compound, case, method, remark, C_Q(¹¹⁵In) [MHz]
InGaZnO4 (amorphous), "In atom (bonded to 5 O; 3.68 Å from the defect) at interstitial H (charge +1; as a hydroxyl; nearest metals Zn at 2.5 Å, Zn at 2.5 Å, In at 2.6 Å, In at 2.8 Å and In at 3.1 Å)", LAK on r2SCAN geometries, "such values missed their lab check, which had only other elements; a learned potential made the glass; includes a lasting rearrangement of the glass; the sign means little, as η is near 1", 216